Crystal, Symmetry, System, Functional, Remark, Log10 of the solubility in I atoms per host atom (100 °C), Log10 of the solubility in I atoms per host atom (400 °C), Log10 of the solubility in I atoms per host atom (800 °C)
platinum (Pt), Fm-3m, "I at a vacancy trap site, exposed to I2 gas at 1 bar, equilibrium vacancy population, compound formation suppressed", r2SCAN, "not checked against measurements; run without spin, though r2SCAN would give the crystal moments", -38.9, -23.3, -15.9
Ni, Fm-3m, "interstitial I, ferromagnetic, I takes a site of Ni and pushes that atom out, under 1 bar each of HI and H2, if no compound forms", PBEsol on rescaled RPBE geometries, "not checked against measurements; the lowest interstitial has a host atom off its site, which may take a high barrier to reach; in the undisturbed crystal it would dissolve less, bind to vacancies more strongly and perhaps move faster; the small cell strains the interstitial, raising its energy", -94.6, -54.1, -35.2
iridium monosilicide (IrSi), Pnma, "interstitial iodine (I(i)), I on the Si site with the host atom pushed off it, p(I2) = 1 bar, assuming no compound formation", r²SCAN+rVV10 on rescaled r²SCAN geometries, "not checked against measurements; the lowest interstitial has a host atom off its site, which may take a high barrier to reach; the small cell strains the interstitial, raising its energy", -82.3, -47.8, -31.7
RhAl, Pm-3m, "interstitial I, under 1 bar each of HI and H2, if no compound forms", PBEsol on rescaled r²SCAN geometries, "not checked against measurements; the small cell strains the interstitial, raising its energy", -162.3, -92.2, -59.6